Simulation summary

crystal & theory & Stark shift of the gap [meV] & gate voltage [V] & capacitance-equivalent thickness [nm] \\
\hline
H|Ge4|H with 20×10¹² electrons per cm² & LDA (charged gate) & -25 & 2.11 & 1.88 \\